First-principles data

Pt_{Ge} in rutile GeO2 (charge +1, spin 1/2, about D2h symmetry, nucleus: Ge with 6 O at 1.85 to 1.92 Å, 2.94 Å from the atom with the most spin, mean of 2 alike) was studied in HSE06 hybrid DFT, where its integrated spin magnetization in the atom's Voronoi volume equals -0.001 electrons, its spin-up minus spin-down s occupation in the atom's PAW sphere equals -0.001 electrons and its p-projected spin magnetization within the atom's PAW sphere equals -0.001 electrons.
A vanadium-for-Hf substitution in zircon-type HfSiO4 (charge -1, spin 1, about Cs symmetry, nucleus: Hf with 8 O at 2.10 to 2.29 Å, 3.52 Å from the atom with the most spin) was studied in HSE06 hybrid DFT, where its integrated spin magnetization in the atom's Voronoi volume equals 0.002 electrons and its d contribution to the site's PAW-sphere spin magnetisation equals 0.002 electrons.
A vanadium-for-Si substitution neighboring a Cl-for-C substitution in 4H-SiC (4H polytype, charge 0, spin 1, on the quasi-cubic site of C and the quasi-cubic site of Si, about Cs symmetry, nucleus: V with 4 C at 1.98 to 2.46 Å and 1 Cl at 2.35 Å, part of the defect and with the most spin) was studied in HSE06 hybrid DFT, where its integrated spin magnetization in the atom's Voronoi volume equals 1.821 electrons, its spin-up minus spin-down s occupation in the atom's PAW sphere equals 0.014 electrons, its p-projected spin magnetization within the atom's PAW sphere equals 0.005 electrons and its d contribution to the site's PAW-sphere spin magnetisation equals 1.750 electrons.
Within r2SCAN on HSE06 geometries, the (La_{Hf}–Al_{Hf}) defect complex in ZrHfO4 (space group Pc) (polar orthorhombic phase, Hf and Zr in alternate (001) planes, charge -1, spin 1/2, about C1 symmetry, nucleus: La with 8 O at 2.21 to 2.95 Å, part of the defect, 2.6 Å from the atom with the most spin) (remark: this charge is never the stable one) is found to have an integrated spin magnetization in the atom's Voronoi volume of 0.009 electrons.
Hf on Si's site next to P on Si's site in alpha-quartz SiO2 (space group P3221) (charge 0, spin 1/2, about C1 symmetry, nucleus: Hf with 5 O at 1.91 to 2.82 Å, part of the defect, 3.17 Å from the atom with the most spin) was studied in DD-PBE0 on HSE06 geometries (remark: this charge is never the stable one), where its integrated spin magnetization in the atom's Voronoi volume equals 0.001 electrons.
Ir_{i} in monoclinic HfO2 (space group P2_1/c) (charge 0, spin 1/2, about C1 symmetry, nucleus: Hf with 7 O at 2.09 to 2.27 Å and 1 Ir at 2.55 Å, 2.55 Å from the atom with the most spin) was studied in r2SCAN on HSE06 geometries (remark: this charge is never the stable one), where its integrated spin magnetization in the atom's Voronoi volume equals 0.067 electrons.
Within PBEsol on HSE06 geometries, a vanadium interstitial defect in α-Ge (at the measured lattice, charge +2, spin 3/2, about Td symmetry, nucleus: Ge with 4 Ge at 2.44 to 2.45 Å, 6.19 Å from the atom with the most spin, mean of 12 alike) is found to have an integrated spin magnetization in the atom's Voronoi volume of 0.004 electrons.
Within r2SCAN on HSE06 geometries, the (Mg_{C}–B_{C}) defect complex in cubic diamond (C) (charge +1, spin 1, about C3v symmetry, nucleus: C with 4 C at 1.48 to 1.55 Å, 1.48 Å from the atom with the most spin, mean of 3 alike) is found to have an integrated spin magnetization in the atom's Voronoi volume of 0.000 electrons.